BBiInP (space group No. 25) was studied in DFT (PBE), where its E_form equals 0.21 eV per atom.
Ag₈S (space group No. 71) was studied in rev-vdW-DF2 (remark: doubtful: it includes the strain energy of another functional's geometry), where its E_form equals 0.17 eV per atom.